Ta3FeS6 (P6322) / DFT (PBEsol) / DOS near EF (about ±0.4 eV) 0.365 states/eV per atom / spin polarisation near the Fermi level 2.24 % / largest atomic spin magnetic moment 0.405 μ_B
Nb4Pd3P8 (P-4m2) / rSCAN / DOS near EF (about ±0.4 eV) 0.387 states/eV per atom
VO2 (vanadium dioxide) (I4/m), at 10 GPa / DFT (PBE) (remark: doubtful: the average over energy may be far from the value at the Fermi level itself, and can even change the other way) / DOS near EF (about ±0.4 eV) 0.441 states/eV per atom / spin polarisation near the Fermi level 83.22 %
Ge2Si5C5 (Cm), at 8 GPa / DFT-LDA / DOS near EF (about ±0.4 eV) 0.257 states/eV per atom
PtCo7Ge7Si (Cm), -3% biaxial (010) strain at constant perpendicular cell length / r2SCAN+rVV10 (remark: doubtful) / DOS near EF (about ±0.4 eV) 0.487 states/eV per atom
Ba2LaCu2TaO8 (P4/mmm) / DFT (PBE) (remark: doubtful) / DOS near EF (about ±0.4 eV) 0.165 states/eV per atom
TaWMo2Se8 (Pmm2) / r2SCAN meta-GGA / DOS near EF (about ±0.4 eV) 0.226 states/eV per atom
ordered Sn0.5Ge0.5Te2 (Cmc21) / r2SCAN meta-GGA / DOS near EF (about ±0.4 eV) 0.378 states/eV per atom
Si7C4Ge3 (R3m), -0.75% biaxial strain in the (0001) plane / DFT (PBE) / DOS near EF (about ±0.4 eV) 0.236 states/eV per atom / strain-induced change in total energy 1.232 meV per atom / average in-plane stress (tensile positive) -1.601 GPa
Co3NiSi8 (C2/m), biaxially strained by +0.5% in the (001) plane / DFT (PBEsol) / DOS near EF (about ±0.4 eV) 0.267 states/eV per atom / strain-induced change in total energy 0.486 meV per atom / average in-plane stress (tensile positive) 1.358 GPa
Ge9Sn2Si (Cm), +1.5% uniaxial strain along [001] / DFT-LDA / DOS near EF (about ±0.4 eV) 0.059 states/eV per atom / strain-induced change in total energy 1.787 meV per atom / uniaxial stress (tension positive) 1.597 GPa
Hf4Zr2CN5 (Cm) / DFT (PBEsol) / DOS near EF (about ±0.4 eV) 0.273 states/eV per atom
ZrPt3Se8 (C2/m) / PBE+D3(BJ) / DOS near EF (about ±0.4 eV) 0.255 states/eV per atom
TaVS5 (P2/m) / DFT (PBEsol) / DOS near EF (about ±0.4 eV) 0.412 states/eV per atom
HfSn3Se8 (Cmmm), at 1 GPa / DFT (PBE) / DOS near EF (about ±0.4 eV) 0.372 states/eV per atom
Cu6SeTe5 (Cm) / WC / DOS near EF (about ±0.4 eV) 0.384 states/eV per atom